First-principles data

With r²SCAN+rVV10, we obtain for the (001) face of Cu2HgSiTe2Se2 (C2) a surface energy σ of 0.49 J/m2.

With DFT-r2SCAN, we obtain for PtGeTe (P213) a volume of 20.8 Å^3/atom.

Calculations on Co3NiSi8 (Pm-3m) with DFT-r2SCAN yield a formation energy of -0.42 eV atom⁻¹.

With DFT-r2SCAN, we obtain for BaPd2S4 (P2_1/m) a mass per unit volume of 4.85 g/cc, a decomposition energy (negative if stable) of 187 meV per atom and a cohesive energy (E_coh) of 3.97 eV atom⁻¹.

With r²SCAN+rVV10, we obtain for PtSe (R-3m) a net magnetization of 0.00 Bohr magnetons per atom.

With DFT-r2SCAN, we obtain for CuBe2InS4 (I-42m) a net magnetization of 0.00 Bohr magnetons per atom.

With r²SCAN+rVV10, we obtain for Ba3Cu11 (Immm) a volume of 18.9 Å^3/atom.

Calculations on the (11-20) face of La3Pt2 (R-3) with DFT-r2SCAN yield a workfunction of 2.63 eV.

With r²SCAN+rVV10, we obtain for Ti6C5 (C2/m) a net magnetization of 0.00 Bohr magnetons per atom.

Calculations on an interstitial Ga atom in PtAs (P-3m1) with DFT-r2SCAN yield an E_bind (single Ga interstitial) of -0.31 eV, a volume occupied by a single inserted Ga atom of 7.0 Å^3 and a M_tot(host cell + one Ga atom) − M_tot(host cell) of 0.00 μ_B.

With DFT-HSE06, we obtain for HgCdPI (Pmma) a computed energy band gap of 2.38 eV.

Calculations on the (001) face of Zr2Tc (Cmcm) with the study of a molecule's splitting in DFT (r²SCAN, on a path from the gas that only a learned potential relaxed) (remark: on (001)) yield an energy barrier for dissociating gaseous H2 on the surface (r²SCAN) of 0 eV.

With DFT-r2SCAN, we obtain for Mn24Ni5 (C2) a net magnetization of 0.00 Bohr magnetons per atom.

Calculations on NiSO4 (Cmcm) with r²SCAN+rVV10 yield a formation energy of -1.46 eV atom⁻¹. Measurements on it find a formation enthalpy of -872.9 kJ/mol, or -1.508 eV/atom (298.15 K).

With DFT-r2SCAN, we obtain for NiIn31S32 (Cm) a volume of 24.4 Å^3/atom.

With G0W0 from HSE06, we obtain for Ag4ZnSi2S7 (Cc) (start: HSE06) a minimum direct G0W0 band gap (HSE06 starting point) of 3.27 eV and a minimum direct gap minus fundamental gap (G0W0 on HSE06) of 0.30 eV.